Bi13O20 in I23 by r2SCAN and HSE06 (remark: signs depend on the cell's orientation) => piezoelectric coefficient e14 -0.82 C/m²